First-principles data

crystal & case & method & remark & net spin moment of the cell [μB] & largest spin moment on one atom [μB] \\
\hline
W$_{2}$MoS$_{5}$Se & S-site Br (site 4 of 5) in a sheet, substituted fraction x = 1/15 & GGA-PBEsol & - & 1 & 0.364 \\
wurtzite zinc sulphide & neutral missing Zn atom, supercell of 36 atoms & GGA-PBEsol & doubtful & 0.134 & 0.018 \\